| formula | symmetry | case | functional | remark | result |
|---|---|---|---|---|---|
| Hf2NbVN4 | Cm | (010) surface, 7.8 Å film | r2SCAN | - | E$_{surf}$ 2.70 J/m^2 |
| Mg$_{3}$IrGa$_{3}$Ge$_{2}$ | P31m | - | vdW-DF2 | - | average DOS within approximately ±0.4 eV of the Fermi level 0.340 states/eV per atom |
| Mo2Re2S5TeSe2 | Pm | - | r²SCAN+D3(BJ) | - | average DOS within approximately ±0.4 eV of the Fermi level 0.420 states/eV per atom; mixing energy relative to Mo$_{2}$Re$_{2}$S$_{5}$Te$_{3}$ and Mo$_{2}$Re$_{2}$S$_{5}$Se$_{3}$ in the Pm structure 12.14 meV/atom |
| MgTiPdIn | P4mm | - | r2SCAN | - | heat of formation -0.42 eV/atom |
| CePtBi | F-43m | - | MS1 | - | net spin moment 0.33 μB per atom |
| ScZrRuFe(1 1 0) surface | F-43m | t$_{film}$ = 6.7 Å | HSE03 | - | average DOS within approximately ±0.2 eV of the Fermi level 0.487 states/eV per atom; spin polarisation near the Fermi level -7.45 %; maximum local spin moment 2.746 μB |
| PrCu2Ge2 | I4/mmm, #139 | neutral Pr vacancy, 25-atom cell | r2SCAN | - | average DOS within approximately ±0.4 eV of the Fermi level 0.507 states/eV per atom; spin polarisation near the Fermi level 34.84 %; net spin magnetic moment per cell 8.961 μB; maximum local spin moment 1.966 μB |
| NbRuP(0 0 1) surface | Pnma | t$_{film}$ = 14.3 Å | r2SCAN | - | average DOS within approximately ±0.2 eV of the Fermi level 0.524 states/eV per atom |
| V$_{5}$S$_{8}$ | C2/m | Ag dopant on a vanadium site (site 3 of 3), substituted fraction x = 1/10 | r2SCAN | - | ΔE$_{sub}$ 3.29 eV |
| Ca$_{4}$CuNi$_{3}$Si$_{8}$ | C2/m | - | PBEsol | - | average DOS within approximately ±0.4 eV of the Fermi level 0.312 states/eV per atom; modulus of rigidity (Hill average) 50.88 GPa; Young's modulus (Voigt–Reuss–Hill average) 127.6 GPa; highest phonon frequency at q = 0 for the cell used in the calculation 384.8 1/cm; mixing energy relative to CaNiSi$_{2}$ and CaCuSi$_{2}$ in the P63/mmc structure -4.706 meV/atom; VRH Poisson's ratio 0.254 |
| PbPo | Fm-3m | (001) surface, 6.6 Å film | rVV10 | - | VBM depth below vacuum 4.50 eV |
| VCrFe$_{2}$ | F-43m | - | PBEsol | - | bulk modulus K 242 GPa |
| Zr3TiCu2Au6 | I4mm | - | r2SCAN | - | net spin moment 0.13 μB per atom |
| InSb-IV | Cmcm | Se dopant on an In site (site 1 of 2), substituted fraction x = 1/12 | PET-OMat-S (machine-learned potential) | - | ΔE$_{sub}$ -0.15 eV |
| CsBi$_{2}$F$_{7}$(1 0 0) surface | Cmmm | t$_{film}$ = 10.9 Å | HSE06 | - | theoretical E$_{gap}$ 4.83 eV |
| Na$_{2}$CN$_{2}$(1 0 0) surface | C2/m | t$_{film}$ = 14.2 Å | HSE06 | - | theoretical E$_{gap}$ 3.39 eV |
| Cr$_{3}$Pd$_{7}$(1 1 0) surface | C2/m | t$_{film}$ = 14.9 Å | PBEsol | not the ground state | net spin moment 0.96 μB per atom |
| MgY$_{2}$Ag(1 1 0) surface | P4/mmm | t$_{film}$ = 13.0 Å | r2SCAN | - | work function Φ 3.52 eV |
| Ga$_{2}$SeS | Cm | - | rVV10 | - | volume per atom 24.1 A^3/atom |
| MgLa$_{3}$AlS$_{7}$ | P6$_{3}$ | Cl dopant on a S site (site 3 of 3), substituted fraction x = 1/14 | optB88-vdW | doubtful: it includes the strain energy of another functional's geometry | ΔE$_{sub}$ 0.67 eV |
| NiNbO4 | C2/m | - | PBEsol | - | Debye temperature (elastic) 501.7 K |
| Co$_{3}$Pt$_{2}$Al | - | (110) film, ~8 Å thick ({110} of the parent tetragonal lattice), outermost Al replaced by Cu | BLYP | - | average DOS within approximately ±0.2 eV of the Fermi level 1.347 states/eV per atom; spin polarisation near the Fermi level -62.92 %; maximum local spin moment 1.926 μB |
| Mg$_{3}$Ir$_{2}$Ag(1 1 0) surface | P4/mmm | t$_{film}$ = 6.7 Å | optB88-vdW | - | average DOS within approximately ±0.2 eV of the Fermi level 0.727 states/eV per atom |
| ZrTa$_{2}$AlC$_{2}$ | P6$_{3}$/mmc | neutral O at an interstitial site, 48-atom simulation cell, with respect to the elemental phases | HSE06 | doubtful: it includes the strain energy of another functional's geometry | energy of formation -3.57 eV |